| formula | case | method | remark | result |
|---|---|---|---|---|
| amorphous InGaZnO4 of low density (5.24 g/cm³) | In atom (neighbours O at 2.01, 2.04, 2.11 and 2.12 Å; nearest metal Ga at 3.05 Å; 2.68 Å from the defect) at an O vacancy (charge +1; the missing O was bonded to 1 In, 2 Ga and 1 Zn; nearest metals Ga at 1.8 Å, Ga at 1.9 Å, In at 2.7 Å, Zn at 2.9 Å and Zn at 3.7 Å) | r2SCAN | a learned potential made the glass; this form is never the stable one in HSE06 | net s spin on the atom (in its PAW sphere) -0.002 electrons; net p spin on the atom (in its PAW sphere) -0.002 electrons; net d spin on the atom (in its PAW sphere) 0.002 electrons |
| a-In-Zn-O (cation ratio In:Zn = 1:5) | H atom (neighbours Zn at 1.84 Å (which has 4 O), In at 2.00 Å (4 O); nearest O at 2.60 and 2.72 Å) at an O vacancy holding one H (charge 0; as H on metal; the missing O was bonded to 2 In and 1 Zn; nearest metals In at 2.3 Å, Zn at 2.5 Å, Zn at 2.6 Å, In at 2.7 Å and In at 2.8 Å) | HSE06 on r²SCAN geometries | a learned potential made the glass; the structure isn't a minimum in HSE06; this form is never the stable one in HSE06 | net s spin on the atom (in its PAW sphere) 0.016 electrons |
| a-Ga-Zn-O (cation ratio Ga:Zn = 1:1) | Ga atom (neighbours O at 1.78, 1.84 and 1.88 Å; nearest metal Ga at 2.61 Å; 2.3 Å from the defect) at an O vacancy holding one H (charge 0; as H on metal; the missing O was bonded to 3 Ga; nearest metals Ga at 1.8 Å, Ga at 1.9 Å, Ga at 2.3 Å, Zn at 3.1 Å and Zn at 3.2 Å) | HSE06 on r²SCAN geometries | a learned potential made the glass; this form is never the stable one in HSE06 | net s spin on the atom (in its PAW sphere) 0.038 electrons; net p spin on the atom (in its PAW sphere) 0.074 electrons; net d spin on the atom (in its PAW sphere) 0.022 electrons |
| a-In-Ga-O (cation ratio In:Ga = 1:5) | O atom (neighbours Ga at 1.89 Å (which has 3 O), Ga at 1.91 Å (4 O), Ga at 2.04 Å (5 O); 2.72 Å from the defect) at an O vacancy holding one H (charge 0; as H on metal; the missing O was bonded to 3 Ga; nearest metals Ga at 1.8 Å, Ga at 2.0 Å, Ga at 2.7 Å, Ga at 3.1 Å and Ga at 3.4 Å) | r2SCAN | a learned potential made the glass; this form is never the stable one in HSE06 | net s spin on the atom (in its PAW sphere) 0.010 electrons; net p spin on the atom (in its PAW sphere) 0.058 electrons |
| amorphous In-Ga-Zn-O (In:Ga:Zn = 1:3:6) | O atom (neighbours Ga at 1.87 Å (which has 3 O), Zn at 1.89 Å (3 O), Zn at 1.91 Å (4 O); 2.96 Å from the defect) at an O vacancy (charge +1; the missing O was bonded to 1 Ga and 3 Zn; nearest metals Zn at 1.8 Å, Ga at 1.8 Å, Zn at 2.4 Å, Zn at 2.7 Å and Zn at 3.3 Å) | HSE06 on r²SCAN geometries | a learned potential made the glass; this form is never the stable one in HSE06 | net s spin on the atom (in its PAW sphere) 0.006 electrons; net p spin on the atom (in its PAW sphere) 0.043 electrons |
| amorphous In-Ga-Zn-O (In:Ga:Zn = 5:1:6) | O atom (neighbours Zn at 1.95 Å (which has 4 O), Zn at 2.06 Å (4 O), In at 2.14 Å (4 O), In at 2.24 Å (6 O); 2.94 Å from the defect) at an O vacancy (charge +1; the missing O was bonded to 2 In and 1 Ga; nearest metals Ga at 1.6 Å, In at 2.0 Å, Zn at 3.2 Å, Zn at 3.3 Å and In at 3.3 Å) | LAK on r²SCAN geometries | a learned potential made the glass; this form is never the stable one in HSE06 | net s spin on the atom (in its PAW sphere) 0.003 electrons; net p spin on the atom (in its PAW sphere) 0.059 electrons |
| amorphous In-Ga-Zn-O (In:Ga:Zn = 1:4:1) | O atom (neighbours Ga at 1.87 Å (which has 4 O), Ga at 1.87 Å (4 O), Ga at 2.00 Å (4 O); 4.96 Å from the defect) at an O vacancy holding one H (charge 0; as H on metal; the missing O was bonded to 1 In, 2 Ga and 1 Zn; nearest metals Ga at 1.8 Å, Zn at 2.1 Å, In at 2.3 Å, Ga at 2.5 Å and Ga at 3.5 Å) | HSE06 on r²SCAN geometries | a learned potential made the glass; it may ionize in a larger cell; this form is never the stable one in HSE06 | net s spin on the atom (in its PAW sphere) 0.015 electrons; net p spin on the atom (in its PAW sphere) 0.033 electrons |
| Ga$_{2}$O$_{3}$ in the amorphous state | Ga atom (neighbours O at 1.83, 1.87, 1.87 and 1.88 Å; nearest metal Ga at 2.97 Å; 4.08 Å from the defect) at an O vacancy holding one H (charge 0; as H on metal; the missing O was bonded to 3 Ga; nearest metals Ga at 2.2 Å, Ga at 2.4 Å, Ga at 2.6 Å, Ga at 3.1 Å and Ga at 3.3 Å) | LAK on r²SCAN geometries | a learned potential made the glass; this form is never the stable one in HSE06 | net s spin on the atom (in its PAW sphere) 0.002 electrons; net p spin on the atom (in its PAW sphere) 0.003 electrons; net d spin on the atom (in its PAW sphere) 0.001 electrons |